DFT-LDA gives neutral V<sub>Si</sub> in beta-Si<sub>3</sub>N<sub>4</sub> (28-site supercell) (remark: doubtful: the moment doesn't fit the electron count, so bands are partly filled on this k-mesh) a net spin magnetisation per cell of 1.778 Bohr magnetons and a maximum local spin moment of 0.604 Bohr magnetons.
mBJ gives neutral V<sub>Si</sub> (6-fold site) in rhombohedral ordered Ge<sub>1.5</sub>Si<sub>1.5</sub>N<sub>4</sub> in R-3m (28-site supercell) a net spin magnetisation per cell of 4 Bohr magnetons and a maximum local spin moment of 0.477 Bohr magnetons.
DFT (PBE) predicts that In substituting for Cd (next to 1 Se and 3 Te) in Cd5SSe2Te2 in R3m (6.67% In) (remark: doubtful) has a net spin magnetisation per cell of 0.379 Bohr magnetons and a maximum local spin moment of 0.025 Bohr magnetons.
DFT (PBE) predicts that neutral V<sub>Sb</sub> (6-fold site) in a sheet of Sb<sub>2</sub>STe<sub>2</sub> (35-site supercell) (remark: doubtful: the moment doesn't fit the electron count, so bands are partly filled on this k-mesh) has a net spin magnetisation per cell of 0.653 Bohr magnetons and a maximum local spin moment of 0.164 Bohr magnetons.
DFT (PBEsol) gives neutral V<sub>Zn</sub> in ZnSe (32-site supercell) (remark: doubtful: the moment doesn't fit the electron count, so bands are partly filled on this k-mesh) a net spin magnetisation per cell of 0.858 Bohr magnetons and a maximum local spin moment of 0.050 Bohr magnetons.
DFT (PBE) gives Li<sub>Na</sub> in monoclinic V<sub>2</sub>NaO<sub>4</sub> in P2/m (1 of 4 replaced) a net spin magnetisation per cell of 12 Bohr magnetons and a maximum local spin moment of 1.142 Bohr magnetons.
PBE+D3(BJ) predicts that P substituting for S (site 2 of 7) in W4S7Te in P3m1 (1 in 21) (remark: doubtful) has a net spin magnetisation per cell of 0.123 Bohr magnetons and a maximum local spin moment of 0.015 Bohr magnetons.
DFT-LDA gives a neutral Li interstitial in antiperovskite Li3OBr in Pm-3m (40-atom cell) (remark: doubtful) a net spin magnetisation per cell of 0.000 Bohr magnetons and a maximum local spin moment of 0.000 Bohr magnetons.